rVV10 gives Na2ZrCl6 [R-3] a bulk elastic modulus of 16 GPa. MACE-MPA-0 (machine-learned potential) predicts that BaPdGeSi₂ [I4mm] has a bulk elastic modulus of 78 GPa. AM05 gives Ti4Mn4VFe3Al4 [P-43m] (remark: doubtful) a net spin moment of 0.72 Bohr magnetons per atom. PBEsol gives the (100) surface of SrLa5Au6 [Cmmm] (7.9 Å film) a calculated electronic band gap of 0.00 eV.